Calculated properties

formula & space group & case & method & remark & result & observed \\
\hline
SnGe$_3$S$_6$Se$_2$ & R$\bar{3}$m & - & DFT-LDA & doubtful: differences from other cells or methods may come from unequal k-meshes, smearings or other settings & elastic stiffness coefficient c$_{44}$ 26.77 GPa & - \\
titanium(IV) oxide(B) & C2/m & (110) face, t$_{film}$ = 3.6 Å & DFT (PBEsol) & - & surface energy 0.59 J/m² & TiO2 (rutile, P42/mnm): mean surface energy 2.2 J/m² (anhydrous surface) \\
Pd2LiBi & Fm-3m & (110) surface, 9.1 Å film & DFT (PBE) & - & work function Φ 3.81 eV & - \\
K$_2$ClBr & R$\bar{3}$m & (11$\bar{2}$0) face, t$_{film}$ = 6.8 Å & DFT (PBEsol) & - & surface energy 0.26 J/m² & - \\
PbCdHgSeTe$_2$ & Cm & - & LAK & doubtful: it includes the strain energy of another functional's geometry & formation energy referenced to the Cm phases of PbCd$_2$SeTe$_2$ and PbHg$_2$SeTe$_2$ 1.099 meV/atom & - \\
hafnium(IV) silicate (HfSiO$_4$) & Cmmm & (010) face, t$_{film}$ = 13.0 Å & HSE06@PBE & - & computed direct band gap 3.487 eV & - \\
tungsten molybdenum nitride WMoN$_2$ & P3m1 & - & PET-OMAD-S (machine-learned potential) & - & V/N 11.5 Å^3/atom & - \\
D019 Fe$_3$Ge & - & (0001) face, t$_{film}$ = 6.2 Å & DFT (PBEsol) & - & average nearest-neighbor distance ⟨d$_{NN}$⟩ 2.485 Å; separation of the film's two opposite outermost atomic planes 4.552 Å; shortest interatomic distance 2.460 Å & - \\
Si$_2$CGe & P3m1 & boron replacing carbon (BC) (site 2 of 2), dopant: B, 25% & DFT (PBE) & - & average DOS within approximately ±0.4 eV of the Fermi level 0.145 states/eV per atom & - \\
magnesium zinc oxide Mg$_5$ZnO$_6$ & P31m & (10$\bar{1}$0) face, t$_{film}$ = 14.9 Å & DFT (PBE) & - & VBM depth below vacuum 5.54 eV & - \\
Ge2Si & P3m1 & (11-20) surface, 7.9 Å film, hydrogen-capped & DFT (PBE) & - & conduction band minimum below the vacuum level 3.30 eV & - \\
full-Heusler VMn$_2$Si & - & (110) face, t$_{film}$ = 5.9 Å & DFT (PBEsol) & doubtful & net magnetic moment μ 0.54 μ_B/atom & - \\